DFT results

Q: What does HSE06 on r²SCAN geometries give for an O atom (bonded to 2 In and 1 Zn; 3.89 Å from the defect) at an O vacancy holding two H (charge +2; as one H on metal and a hydroxyl; the missing O was bonded to 2 Ga and 1 Zn; nearest metals Ga at 1.8 Å, Zn at 2.0 Å, Ga at 2.7 Å, Zn at 3.1 Å and Zn at 3.6 Å) in amorphous InGaZnO4 of low density (5.24 g/cm³) (remark: such values missed their lab check; a learned potential made the glass)?
A: The C_Q(¹⁷O) is 3.95 MHz.